Calculated properties

[r2SCAN+rVV10] Sc₂MgGeP₄ in P2/m: net magnetic moment = 0.0 μB/atom